First-principles data

With hybrid DFT (HSE06), we obtain for Pt(Hf) in ordered Hf0.5Zr0.5O2 in Pc, no. 7 (an ordered alloy, in its lowest form at each charge) (remark: the supercell may bias an open shell's anisotropy; not checked against measurements) a thermodynamic transition level ε(+1/0) relative to the valence band maximum at a hydrostatic volumetric strain of -1.5% of 1.017 eV, a thermodynamic transition level ε(+1/0) relative to the valence band maximum at a hydrostatic volumetric strain of +1.5% of 1.059 eV, a CTL (+1/0) referenced to the valence band edge, -2% in-plane biaxial strain on (001) of 0.987 eV, a CTL (+1/0) referenced to the valence band edge, +2% in-plane biaxial strain on (001) of 1.093 eV, an ε(+1/0) − E_VBM under [100] uniaxial stress at -1% strain of 0.989 eV and an ε(+1/0) − E_VBM under [100] uniaxial stress at +1% strain of 1.082 eV.